According to DFT (LDA), tetragonal AgIr intermetallic [P4/mmm] (remark: doubtful: it includes the strain energy of another functional's geometry) has an alloy formation energy referenced to the Fm-3m phases of iridium and silver of 574.6 meV atom⁻¹.